First-principles data

crystal; space group; method; remark; mean electron mass [electron masses]
CaFe₂TiO₆; R3; PBEsol; doubtful; 4.77